Task: estimate the SevenNet-l3i5 (machine-learned potential) result for CIn (Fm-3m, No. 225).
Answer: shear modulus (Hill average) 16.12 GPa, Young's modulus (Hill average) 46.37 GPa, elastic constant C11 126.6 GPa, elastic constant C12 124.3 GPa, elastic constant C44 48.48 GPa and Poisson's ratio (Hill average) 0.438

Q: What does PET-OMAD-S (machine-learned potential) give for K2TaNbO6 (R3m) (+1.5% biaxial strain in the (0001) plane)?
A: The energy relative to the unstrained cell is 5.244 meV/atom and the mean in-plane stress, positive in tension is 4.277 GPa.